Calculated properties

Ag3Au (space group No. 187) by hybrid DFT (HSE06) -> theoretical VBM–CBM gap 0.00 eV
Ga2BiPO8 (space group Cmmm) by r²SCAN+D4 -> theoretical VBM–CBM gap 0.24 eV
magnesium aluminate spinel by DFT (PBEsol) -> theoretical VBM–CBM gap 5.20 eV
AlWMoTi (space group No. 99) by hybrid DFT (HSE06) -> theoretical VBM–CBM gap 0.00 eV
HgSn2Pb2S5 (space group No. 8), biaxially strained by -0.75% in the (010) plane by WC -> theoretical VBM–CBM gap 0.43 eV
CdAl2Pd9 (space group No. 164) by DFT (r2SCAN) -> theoretical VBM–CBM gap 0.00 eV
rock-salt yttrium nitride by LDA (VWN) (remark: doubtful: the gap is so narrow that the bands may be crossed or inverted) -> theoretical VBM–CBM gap 0.11 eV [measured: band gap 1.5 eV]
In4Au3 (space group No. 65) by LDA (VWN) -> theoretical VBM–CBM gap 0.00 eV
chalcopyrite silver aluminum selenide (space group No. 122), +1% strain applied along the [001] axis by hybrid DFT (HSE06) -> theoretical VBM–CBM gap 2.32 eV [measured: unstrained AgAlSe2 (chalcopyrite, I-42d): band gap 2.55 eV]
LiO2Cl (space group No. 15) by DD-r²SCANH -> theoretical VBM–CBM gap 5.99 eV
InSc2N (space group No. 166) by hybrid DFT (HSE06) -> theoretical VBM–CBM gap 0.00 eV
Sc6Bi2SbS3 (space group C2/m), -1.6% uniaxial strain along [010] by DFT (r2SCAN) -> theoretical VBM–CBM gap 0.00 eV
ordered In0.6Al0.4P0.6As0.4 (space group No. 160) by r²SCAN+rVV10 -> theoretical VBM–CBM gap 1.12 eV
Cu3Ca2Sb (space group No. 166) by HISS+SOC -> theoretical VBM–CBM gap 0.00 eV
GaZn3La (space group No. 107) by hybrid DFT (HSE06) -> theoretical VBM–CBM gap 0.00 eV
ordered In0.25Ga0.75As0.5Sb0.5 (space group No. 38), under 2 GPa pressure by hybrid DFT (HSE06) -> theoretical VBM–CBM gap 0.36 eV
Ta2YLaO8 (space group No. 3), biaxially strained by +1.2% in the (001) plane by DFT-LDA -> theoretical VBM–CBM gap 3.88 eV
Ca2SrSe3 (space group No. 164) by M11 -> theoretical VBM–CBM gap 7.40 eV
SiSSe (space group Ima2), at 6 GPa by evGW@r²SCAN -> theoretical VBM–CBM gap 3.36 eV
Mo2V5 (space group No. 139), under 2.5 GPa pressure by DFT (r2SCAN) -> theoretical VBM–CBM gap 0.00 eV
orthorhombic antimony selenide, +1% strain applied along the [001] axis by r²SCAN+D3(BJ) -> theoretical VBM–CBM gap 1.17 eV [measured: unstrained Sb2Se3 (Pnma): band gap 1.2 eV (300 K)]
Sr3SSe2 (space group No. 164), under 1 GPa pressure by DFT (r2SCAN) -> theoretical VBM–CBM gap 2.65 eV
Sr4HfPbO8 (space group P2/m), +2.25% shear strain between [001] and [010] by hybrid DFT (HSE06) -> theoretical VBM–CBM gap 3.44 eV
SrCaMgTeO6 (space group Cm) by r²SCAN+D3(BJ)-ATM -> theoretical VBM–CBM gap 3.81 eV